First-principles data

| Crystal | Space group | Case | Theory | Remark | Result |
|---|---|---|---|---|---|
| LuZn2 | Imma, No. 74 | (110)-oriented surface, 9.1 Å film | HSE06 | doubtful: it includes the strain energy of another functional's geometry | surface energy 1.46 J/m² |
| HfPd5In4 | P4/mmm, No. 123 | - | HISS | - | density of states within about 0.2 eV of the Fermi level 0.255 states/eV per atom |
| AgMnTiS4 | Imma, No. 74 | neutral Ti on the Mn site (Ti_Mn), 28-atom cell | r²SCAN | - | density of states within about 0.4 eV of the Fermi level 0.376 states/eV per atom; spin polarisation near the Fermi level 9.89 %; net spin moment of the cell 4.698 μB; largest spin moment on one atom 3.824 μB |
| Cu2Sn3 | - | (0001) slab, about 13 Å thick | PBEsol | - | work function 4.18 eV |
| RbCuMnTe2 | Imm2, No. 44 | - | PBEsol+DMFT | - | largest lasting moment of a d shell in the paramagnet 4.735 μB; largest instantaneous moment of a d shell 4.763 μB |
| CoAl | P3m1 | (11-20) surface, 8.0 Å film | HSE06 | doubtful: it includes the strain energy of another functional's geometry | surface energy 1.61 J/m² |
| Sn3Si4Ge7 | R3, No. 146 | substitutional Sb on the Ge site (Sb_Ge) (site 2 of 3), 1 in 14 | HSE06 | - | calculated widest gap near the Fermi level 0.777 eV; calculated gap between filled and empty levels 0.000 eV |
| Ca5N2SeS | Cm, No. 8 | - | r2SCAN+D4 | - | calculated band gap 1.80 eV |